We ran r2SCANh on zinc-blende BeS (spin-paired calculation) and found that its computed smallest direct gap is 6.88 eV and its crystallographic density Dx is 2.37 g/cc. Experimentally, BeS (ZnS type, F-43m) has a density of 2.36 g/cm³.
We ran r2SCAN+U on Li5Ni3Mn2O10 [P-1] and found that its computed smallest direct gap is 0.56 eV.